amorphous In-Zn-O with In:Zn = 2:1, O atom (bonded to 3 In and 1 Zn; 2.89 Å from the defect) at an O vacancy holding one H (charge -1; as H on metal; the missing O was bonded to 3 In; nearest metals In at 1.7 Å, In at 2.3 Å, In at 2.5 Å, In at 3.0 Å and In at 3.0 Å) by r²SCAN (remark: not checked against measurements; a learned potential made the glass; the structure isn't a minimum in HSE06; it may ionize in a larger cell; metals trap two of the electrons, and in HSE06 such forms are almost never as stable as charge +1; without the cell's charged background, about 0.2 eV higher per unit of positive charge; with the core hole its sign may differ) → initial-state oxygen 1s core-electron binding energy minus its mean value in the film without defects 0.45 eV, defect-induced initial-state shift in the O 1s binding energy of the same atom 0.18 eV
amorphous In-Zn-O with In:Zn = 5:1, O atom (neighbours In at 2.09 Å (which has 5 O), In at 2.10 Å (5 O), In at 2.27 Å (6 O), In at 2.34 Å (5 O); 2.43 Å from the defect) at an O vacancy holding one H (charge -1; as H on metal; the missing O was bonded to 4 In; nearest metals In at 2.0 Å, In at 2.2 Å, In at 2.3 Å, In at 2.4 Å and Zn at 3.3 Å) by r²SCAN (remark: not checked against measurements; a learned potential made the glass; it may ionize in a larger cell; metals trap two of the electrons, and in HSE06 such forms are almost never as stable as charge +1; without the cell's charged background, about 0.2 eV higher per unit of positive charge; with the core hole its sign may differ) → initial-state oxygen 1s core-electron binding energy minus its mean value in the film without defects 0.12 eV, defect-induced initial-state shift in the O 1s binding energy of the same atom 0.36 eV
amorphous In-Ga-Zn-O (In:Ga:Zn = 2:3:1), O atom (bonded to 3 In and 1 Ga; 2.98 Å from the defect) at an O vacancy (charge +2; the missing O was bonded to 1 In, 1 Ga and 1 Zn; nearest metals Zn at 2.3 Å, In at 2.4 Å, Ga at 2.6 Å, In at 3.0 Å and In at 3.2 Å) by r²SCAN (remark: not checked against measurements; a learned potential made the glass; includes a lasting rearrangement of the glass; without the cell's charged background, about 0.2 eV higher per unit of positive charge; with the core hole its sign may differ) → initial-state oxygen 1s core-electron binding energy minus its mean value in the film without defects 1.21 eV, defect-induced initial-state shift in the O 1s binding energy of the same atom 0.22 eV
amorphous Ga-Zn-O with Ga:Zn = 5:1, O atom (bonded to 2 Ga and 2 Zn; 3.27 Å from the defect) at an O vacancy with one H 2.1 Å away (charge -1; as H on metal; the missing O was bonded to 3 Ga; the metals nearest to the vacant site are Ga at 1.5 Å, Ga at 1.7 Å, Ga at 2.5 Å, Ga at 3.5 Å and Zn at 3.5 Å) by r²SCAN (remark: not checked against measurements; a learned potential made the glass; metals trap two of the electrons; without the cell's charged background, about 0.2 eV higher per unit of positive charge; with the core hole its sign may differ) → initial-state oxygen 1s core-electron binding energy minus its mean value in the film without defects -0.02 eV, defect-induced initial-state shift in the O 1s binding energy of the same atom -0.49 eV
amorphous In-Ga-Zn-O (In:Ga:Zn = 3:1:2), O atom (bonded to 3 In and 1 Zn; 3.19 Å from the defect) at an O vacancy with one H 3.3 Å away (charge -1; as H on metal; the missing O was bonded to 3 In and 1 Zn; the metals nearest to the vacant site are In at 1.7 Å, In at 2.1 Å, In at 2.5 Å, In at 2.7 Å and Zn at 3.7 Å) by r²SCAN (remark: not checked against measurements; a learned potential made the glass; it may ionize in a larger cell; metals trap two of the electrons, and in HSE06 such forms are almost never as stable as charge +1; without the cell's charged background, about 0.2 eV higher per unit of positive charge; with the core hole its sign may differ) → initial-state oxygen 1s core-electron binding energy minus its mean value in the film without defects -0.21 eV, defect-induced initial-state shift in the O 1s binding energy of the same atom -0.07 eV
amorphous In-Ga-Zn-O (In:Ga:Zn = 1:4:1), O atom (bonded to 2 In and 1 Zn; 3.62 Å from the defect) at interstitial H (charge +1; as a hydroxyl; nearest metals Ga at 2.3 Å, Zn at 2.3 Å, Ga at 2.4 Å, Ga at 2.5 Å and In at 2.8 Å) by r²SCAN (remark: not checked against measurements; a learned potential made the glass; without the cell's charged background, about 0.2 eV higher per unit of positive charge; with the core hole its sign may differ) → initial-state oxygen 1s core-electron binding energy minus its mean value in the film without defects -0.25 eV, defect-induced initial-state shift in the O 1s binding energy of the same atom 0.11 eV
amorphous InGaZnO4 of low density (5.24 g/cm³), O atom (bonded to 1 In and 2 Ga; 3.53 Å from the defect) at an O vacancy with one H 3.9 Å away (charge -1; as H on metal; the missing O was bonded to 2 In and 1 Ga; the metals nearest to the vacant site are In at 1.6 Å, In at 2.0 Å, In at 2.9 Å, In at 3.5 Å and Ga at 3.5 Å) by r²SCAN (remark: not checked against measurements; a learned potential made the glass; metals trap two of the electrons, and in HSE06 such forms are almost never as stable as charge +1; without the cell's charged background, about 0.2 eV higher per unit of positive charge; with the core hole its sign may differ) → initial-state oxygen 1s core-electron binding energy minus its mean value in the film without defects -0.14 eV, defect-induced initial-state shift in the O 1s binding energy of the same atom -0.54 eV
amorphous In-Ga-Zn-O (In:Ga:Zn = 4:1:1), O atom (bonded to 3 In and 1 Zn; 2.80 Å from the defect) at interstitial H (charge -1; as a hydroxyl; nearest metals Zn at 2.4 Å, In at 2.5 Å, Zn at 2.7 Å, In at 2.8 Å and In at 3.0 Å) by r²SCAN (remark: not checked against measurements; a learned potential made the glass; it may ionize in a larger cell; metals trap two of the electrons, and in HSE06 such forms are almost never as stable as charge +1; without the cell's charged background, about 0.2 eV higher per unit of positive charge; with the core hole its sign may differ) → initial-state oxygen 1s core-electron binding energy minus its mean value in the film without defects 0.02 eV, defect-induced initial-state shift in the O 1s binding energy of the same atom -0.40 eV
amorphous In2O3, O atom (bonded to 3 In; 2.75 Å from the defect) at interstitial H (charge -1; as a hydroxyl; nearest metals In at 2.5 Å, In at 2.6 Å, In at 2.8 Å, In at 2.9 Å and In at 3.0 Å) by r²SCAN (remark: not checked against measurements; a learned potential made the glass; it may ionize in a larger cell; metals trap two of the electrons, and in HSE06 such forms are almost never as stable as charge +1; includes a lasting rearrangement of the glass; without the cell's charged background, about 0.2 eV higher per unit of positive charge; with the core hole its sign may differ) → initial-state oxygen 1s core-electron binding energy minus its mean value in the film without defects -0.22 eV, defect-induced initial-state shift in the O 1s binding energy of the same atom -0.19 eV
amorphous In-Zn-O with In:Zn = 1:2, O atom (bonded to 2 In and 2 Zn; 2.83 Å from the defect) at an O vacancy holding one H (charge +1; as H on metal; the missing O was bonded to 2 In and 1 Zn; nearest metals Zn at 1.8 Å, In at 2.0 Å, In at 2.3 Å, In at 3.2 Å and Zn at 3.5 Å) by r²SCAN (remark: not checked against measurements; a learned potential made the glass; without the cell's charged background, about 0.2 eV higher per unit of positive charge; with the core hole its sign may differ) → initial-state oxygen 1s core-electron binding energy minus its mean value in the film without defects 0.46 eV, defect-induced initial-state shift in the O 1s binding energy of the same atom 0.28 eV
amorphous In-Ga-O with In:Ga = 3:1, O atom (bonded to 3 In and 1 Ga; 3.01 Å from the defect) at interstitial H (charge -1; as H on metal; nearest metals Ga at 1.7 Å, In at 2.3 Å, Ga at 2.9 Å, Ga at 3.2 Å and In at 3.3 Å) by r²SCAN (remark: not checked against measurements; a learned potential made the glass; usually not the lowest form at this charge; without the cell's charged background, about 0.2 eV higher per unit of positive charge; with the core hole its sign may differ) → initial-state oxygen 1s core-electron binding energy minus its mean value in the film without defects 0.26 eV, defect-induced initial-state shift in the O 1s binding energy of the same atom -0.34 eV
amorphous In-Ga-Zn-O (In:Ga:Zn = 3:2:1), O atom (bonded to 1 Ga and 2 Zn; 3.19 Å from the defect) at interstitial H (charge -1; as a hydroxyl; nearest metals In at 2.4 Å, Zn at 2.4 Å, In at 2.5 Å, Ga at 2.6 Å and In at 3.1 Å) by r²SCAN (remark: not checked against measurements; a learned potential made the glass; metals trap two of the electrons, and in HSE06 such forms are almost never as stable as charge +1; without the cell's charged background, about 0.2 eV higher per unit of positive charge; with the core hole its sign may differ) → initial-state oxygen 1s core-electron binding energy minus its mean value in the film without defects -0.17 eV, defect-induced initial-state shift in the O 1s binding energy of the same atom 0.11 eV
amorphous In-Ga-O with In:Ga = 2:1, O atom (bonded to 4 In; 3.87 Å from the defect) at interstitial H (charge +1; as a hydroxyl; nearest metals In at 2.5 Å, In at 2.6 Å, In at 2.8 Å, Ga at 2.8 Å and In at 3.1 Å) by r²SCAN (remark: not checked against measurements; a learned potential made the glass; without the cell's charged background, about 0.2 eV higher per unit of positive charge; with the core hole its sign may differ) → initial-state oxygen 1s core-electron binding energy minus its mean value in the film without defects 0.07 eV, defect-induced initial-state shift in the O 1s binding energy of the same atom 0.13 eV
amorphous In-Ga-Zn-O (In:Ga:Zn = 4:2:3), O atom (bonded to 3 In and 1 Zn; 3.96 Å from the defect) at an O vacancy (charge +2; the missing O was bonded to 2 In, 1 Ga and 1 Zn; nearest metals In at 2.1 Å, Zn at 2.3 Å, Ga at 2.5 Å, In at 2.7 Å and In at 3.4 Å) by r²SCAN (remark: not checked against measurements; a learned potential made the glass; without the cell's charged background, about 0.2 eV higher per unit of positive charge; with the core hole its sign may differ) → initial-state oxygen 1s core-electron binding energy minus its mean value in the film without defects -0.07 eV, defect-induced initial-state shift in the O 1s binding energy of the same atom -0.10 eV
amorphous In-Ga-Zn-O (In:Ga:Zn = 1:3:6), O atom (bonded to 4 Zn; 3.48 Å from the defect) at interstitial H (charge -1; as H on metal; nearest metals Zn at 1.6 Å, Zn at 1.8 Å, Ga at 2.5 Å, Zn at 3.1 Å and Zn at 3.3 Å) by r²SCAN (remark: not checked against measurements; a learned potential made the glass; usually not the lowest form at this charge; without the cell's charged background, about 0.2 eV higher per unit of positive charge; with the core hole its sign may differ) → initial-state oxygen 1s core-electron binding energy minus its mean value in the film without defects 0.26 eV, defect-induced initial-state shift in the O 1s binding energy of the same atom 0.07 eV
amorphous In-Ga-O with In:Ga = 1:2, O atom (bonded to 3 Ga; 2.88 Å from the defect) at an O vacancy holding one H (charge +1; as H on metal; the missing O was bonded to 3 Ga; nearest metals Ga at 1.6 Å, Ga at 2.8 Å, Ga at 2.9 Å, In at 3.1 Å and Ga at 3.5 Å) by r²SCAN (remark: not checked against measurements; a learned potential made the glass; without the cell's charged background, about 0.2 eV higher per unit of positive charge; with the core hole its sign may differ) → initial-state oxygen 1s core-electron binding energy minus its mean value in the film without defects -0.03 eV, defect-induced initial-state shift in the O 1s binding energy of the same atom -0.09 eV
amorphous In-Ga-O with In:Ga = 1:1, O atom (bonded to 1 In and 2 Ga; 3.04 Å from the defect) at interstitial H (charge -1; as a hydroxyl; nearest metals Ga at 2.4 Å, In at 2.5 Å, In at 2.6 Å, Ga at 3.1 Å and In at 3.2 Å) by r²SCAN (remark: not checked against measurements; a learned potential made the glass; metals trap two of the electrons, and in HSE06 such forms are almost never as stable as charge +1; includes a lasting rearrangement of the glass; without the cell's charged background, about 0.2 eV higher per unit of positive charge; with the core hole its sign may differ) → initial-state oxygen 1s core-electron binding energy minus its mean value in the film without defects -0.56 eV, defect-induced initial-state shift in the O 1s binding energy of the same atom -0.52 eV
amorphous Ga2O3, O atom (bonded to 3 Ga; 3.14 Å from the defect) at interstitial H (charge -1; as a hydroxyl; nearest metals Ga at 2.4 Å, Ga at 2.5 Å, Ga at 2.7 Å, Ga at 2.7 Å and Ga at 2.8 Å) by r²SCAN (remark: not checked against measurements; a learned potential made the glass; metals trap two of the electrons; without the cell's charged background, about 0.2 eV higher per unit of positive charge; with the core hole its sign may differ) → initial-state oxygen 1s core-electron binding energy minus its mean value in the film without defects -0.07 eV, defect-induced initial-state shift in the O 1s binding energy of the same atom -0.23 eV
amorphous Ga-Zn-O with Ga:Zn = 1:2, O atom (bonded to 3 Zn; 3.87 Å from the defect) at interstitial H (charge -1; as H on metal; nearest metals Zn at 1.6 Å, Zn at 1.7 Å, Zn at 2.0 Å, Zn at 2.7 Å and Zn at 3.4 Å) by r²SCAN (remark: not checked against measurements; a learned potential made the glass; usually not the lowest form at this charge; without the cell's charged background, about 0.2 eV higher per unit of positive charge; with the core hole its sign may differ) → initial-state oxygen 1s core-electron binding energy minus its mean value in the film without defects -0.58 eV, defect-induced initial-state shift in the O 1s binding energy of the same atom -0.09 eV
amorphous In-Ga-Zn-O (In:Ga:Zn = 1:1:2), O atom (bonded to 1 In, 1 Ga and 2 Zn; to 1 In and 2 Zn without the defect; 2.49 Å from the defect) at an O vacancy with one H 4.8 Å away (charge -1; as H on metal; the missing O was bonded to 1 In and 2 Zn; the metals nearest to the vacant site are In at 1.4 Å, Zn at 2.0 Å, Zn at 2.5 Å, Zn at 3.1 Å and Zn at 3.3 Å) by r²SCAN (remark: not checked against measurements; a learned potential made the glass; metals trap two of the electrons, and in HSE06 such forms are almost never as stable as charge +1; without the cell's charged background, about 0.2 eV higher per unit of positive charge; with the core hole its sign may differ) → initial-state oxygen 1s core-electron binding energy minus its mean value in the film without defects -0.71 eV, defect-induced initial-state shift in the O 1s binding energy of the same atom -0.10 eV
amorphous In-Ga oxide (In:Ga = 1:5), O atom (bonded to 3 In and 1 Ga; 3.98 Å from the defect) at interstitial H (charge -1; as H on metal; nearest metals Ga at 1.6 Å, In at 2.1 Å, Ga at 3.0 Å, Ga at 3.0 Å and Ga at 3.3 Å) by r²SCAN (remark: not checked against measurements; a learned potential made the glass; usually not the lowest form at this charge; without the cell's charged background, about 0.2 eV higher per unit of positive charge; with the core hole its sign may differ) → initial-state oxygen 1s core-electron binding energy minus its mean value in the film without defects -0.29 eV, defect-induced initial-state shift in the O 1s binding energy of the same atom -0.06 eV
amorphous In-Ga-Zn-O (In:Ga:Zn = 5:1:3), O atom (neighbours Ga at 1.88 Å (which has 5 O), Zn at 1.94 Å (5 O), Zn at 2.03 Å (4 O), In at 2.31 Å (6 O); 2.54 Å from the defect) at interstitial H (charge -1; as H on metal; nearest metals Zn at 1.7 Å, Zn at 1.9 Å, In at 2.3 Å, Ga at 2.4 Å and Zn at 3.1 Å) by r²SCAN (remark: not checked against measurements; a learned potential made the glass; usually not the lowest form at this charge; without the cell's charged background, about 0.2 eV higher per unit of positive charge; with the core hole its sign may differ) → initial-state oxygen 1s core-electron binding energy minus its mean value in the film without defects -0.37 eV, defect-induced initial-state shift in the O 1s binding energy of the same atom -0.56 eV
amorphous Ga-Zn-O with Ga:Zn = 1:1, O atom (bonded to 2 Ga and 1 Zn; 2.81 Å from the defect) at an O vacancy (charge +2; the missing O was bonded to 2 Ga and 1 Zn; nearest metals Ga at 2.0 Å, Ga at 2.1 Å, Zn at 2.1 Å, Ga at 2.2 Å and Ga at 3.2 Å) by r²SCAN (remark: not checked against measurements; a learned potential made the glass; includes a lasting rearrangement of the glass; without the cell's charged background, about 0.2 eV higher per unit of positive charge; with the core hole its sign may differ) → initial-state oxygen 1s core-electron binding energy minus its mean value in the film without defects -0.14 eV, defect-induced initial-state shift in the O 1s binding energy of the same atom -0.23 eV
amorphous In-Ga-Zn-O (In:Ga:Zn = 1:3:2), O atom (bonded to 1 In, 1 Ga and 1 Zn; 3.79 Å from the defect) at an O vacancy with one H 2.5 Å away (charge -1; as H on metal; the missing O was bonded to 2 In, 1 Ga and 1 Zn; the metals nearest to the vacant site are In at 1.8 Å, In at 1.9 Å, Ga at 2.3 Å, Zn at 2.5 Å and Zn at 3.7 Å) by r²SCAN (remark: not checked against measurements; a learned potential made the glass; metals trap two of the electrons, and in HSE06 such forms are almost never as stable as charge +1; without the cell's charged background, about 0.2 eV higher per unit of positive charge; with the core hole its sign may differ) → initial-state oxygen 1s core-electron binding energy minus its mean value in the film without defects -0.08 eV, defect-induced initial-state shift in the O 1s binding energy of the same atom -0.02 eV
amorphous In-Ga-Zn-O (In:Ga:Zn = 3:1:1), O atom (bonded to 2 In and 1 Zn; 3.51 Å from the defect) at an O vacancy (charge 0; the missing O was bonded to 4 In; nearest metals In at 1.8 Å, In at 1.9 Å, In at 2.3 Å, In at 2.8 Å and Zn at 3.8 Å) by r²SCAN (remark: not checked against measurements; a learned potential made the glass; the structure isn't a minimum in HSE06; includes a lasting rearrangement of the glass; with the core hole its sign may differ) → initial-state oxygen 1s core-electron binding energy minus its mean value in the film without defects -0.11 eV, defect-induced initial-state shift in the O 1s binding energy of the same atom 0.07 eV
amorphous In-Zn oxide (In:Zn = 1:1), O atom (bonded to 4 In; 3.60 Å from the defect) at an O vacancy holding one H (charge -1; as H on metal; the missing O was bonded to 3 In; nearest metals In at 2.1 Å, In at 2.2 Å, In at 2.3 Å, Zn at 3.1 Å and Zn at 3.2 Å) by r²SCAN (remark: not checked against measurements; a learned potential made the glass; it may ionize in a larger cell; metals trap two of the electrons, and in HSE06 such forms are almost never as stable as charge +1; without the cell's charged background, about 0.2 eV higher per unit of positive charge; with the core hole its sign may differ) → initial-state oxygen 1s core-electron binding energy minus its mean value in the film without defects -0.01 eV, defect-induced initial-state shift in the O 1s binding energy of the same atom -0.21 eV
amorphous In-Ga-Zn oxide (In:Ga:Zn = 1:2:1), O atom (bonded to 2 Ga and 1 Zn; 3.25 Å from the defect) at an O vacancy holding one H (charge +1; as H on metal; the missing O was bonded to 2 Ga and 1 Zn; nearest metals Ga at 1.6 Å, Zn at 2.6 Å, Ga at 2.7 Å, Ga at 2.9 Å and Ga at 3.1 Å) by r²SCAN (remark: not checked against measurements; a learned potential made the glass; without the cell's charged background, about 0.2 eV higher per unit of positive charge; with the core hole its sign may differ) → initial-state oxygen 1s core-electron binding energy minus its mean value in the film without defects -0.01 eV, defect-induced initial-state shift in the O 1s binding energy of the same atom 0.10 eV
amorphous In-Ga-Zn-O (In:Ga:Zn = 2:1:2), O atom (bonded to 1 Ga and 2 Zn; 3.06 Å from the defect) at interstitial H (charge -1; as a hydroxyl; nearest metals Ga at 2.3 Å, Zn at 2.4 Å, In at 2.9 Å, Zn at 3.1 Å and In at 3.3 Å) by r²SCAN (remark: not checked against measurements; a learned potential made the glass; the structure isn't a minimum in HSE06; metals trap two of the electrons, and in HSE06 such forms are almost never as stable as charge +1; includes a lasting rearrangement of the glass; without the cell's charged background, about 0.2 eV higher per unit of positive charge; with the core hole its sign may differ) → initial-state oxygen 1s core-electron binding energy minus its mean value in the film without defects -0.03 eV, defect-induced initial-state shift in the O 1s binding energy of the same atom -0.08 eV
amorphous In-Zn-O with In:Zn = 1:3, O atom (bonded to 1 In and 3 Zn; 2.45 Å from the defect) at an O vacancy with one H 3.0 Å away (charge -1; as H on metal; the missing O was bonded to 1 In and 3 Zn; the metals nearest to the vacant site are Zn at 1.4 Å, Zn at 1.5 Å, In at 2.1 Å, Zn at 2.5 Å and Zn at 3.2 Å) by r²SCAN (remark: not checked against measurements; a learned potential made the glass; it may ionize in a larger cell; metals trap two of the electrons, and in HSE06 such forms are almost never as stable as charge +1; without the cell's charged background, about 0.2 eV higher per unit of positive charge; with the core hole its sign may differ) → initial-state oxygen 1s core-electron binding energy minus its mean value in the film without defects -0.49 eV, defect-induced initial-state shift in the O 1s binding energy of the same atom -0.44 eV